According to rev-vdW-DF2, CH2CHC/Co(0001) has a net atoms-in-molecules (AIM) charge of the adsorbate of -0.73 e, a work function change upon adsorption at one adsorbate per 0.85 nm² of -0.54 eV and a maximum harmonic vibrational wavenumber of the adsorbate of 3039 cm-1.

According to rev-vdW-DF2, W(CH3)5/W(110) (remark: some starts fell apart, so it may be short-lived) has a net atoms-in-molecules (AIM) charge of the adsorbate of -1.24 e, a work function change upon adsorption at one adsorbate per 1.14 nm² of -0.49 eV and a maximum harmonic vibrational wavenumber of the adsorbate of 2997 cm-1.

At the rev-vdW-DF2 level, CH3CH2CH2 adsorbed on Al/Ni-terminated NiAl(110) shows a net atoms-in-molecules (AIM) charge of the adsorbate of -0.63 e, a work function change upon adsorption at one adsorbate per 0.94 nm² of -0.39 eV and a maximum harmonic vibrational wavenumber of the adsorbate of 3002 cm-1.

According to rev-vdW-DF2, HCO on N/Ti-terminated TiN(100) has a net atoms-in-molecules (AIM) charge of the adsorbate of -0.10 e, a work function change upon adsorption at one adsorbate per 1.07 nm² of 0.31 eV and a maximum harmonic vibrational wavenumber of the adsorbate of 2907 cm-1.

According to rev-vdW-DF2, Mo(CH3)Cl4 adsorbed on Mo(321) (remark: some starts fell apart, so it may be short-lived) has a net atoms-in-molecules (AIM) charge of the adsorbate of -1.46 e, a work function change upon adsorption at one adsorbate per 1.11 nm² of 0.44 eV and a maximum harmonic vibrational wavenumber of the adsorbate of 3035 cm-1.

According to r2SCAN+rVV10, Ru(0001) with adsorbed PCl3 and no other surface species or termination layer (molecular adsorbate, areal density 0.99 nm⁻²) (remark: at best metastable, as a reacted form is lower in r2SCAN+rVV10) has a net QTAIM charge of the adsorbate of -0.28 e and an adsorbate-induced work-function shift, Δφ of -0.35 eV.

At the rev-vdW-DF2 level, Si2 on Co/Si-terminated CoSi(100) shows a net atoms-in-molecules (AIM) charge of the adsorbate of 0.21 e, a work function change upon adsorption at one adsorbate per 1.17 nm² of 0.13 eV and a maximum harmonic vibrational wavenumber of the adsorbate of 297 cm-1.

At the r2SCAN+rVV10 level, HNMe2 adsorbed on bare θ-TaN(0001), ending in Ta (coverage 1.12 per nm², intact) (remark: the surface is metastable, as it has a lower form) shows a net QTAIM charge of the adsorbate of -0.03 e and an adsorbate-induced work-function shift, Δφ of -1.24 eV.